r2SCAN run on Sr2Sc2Bi2S (space group I4/mmm), (100) surface, 9.7 Å film finished: electronic density of states near the Fermi level (within about 0.2 eV) = 0.929 states/eV per atom
r2SCAN run on HfCuSi2, (100) thin film, ~7 Å thick, outermost Cu replaced by Au finished: WF = 4.73 eV